Computed values

Within HSE, Sn3S2I2 (C2/m, No. 12) is found to have a volume of 35.1 Å³ per atom.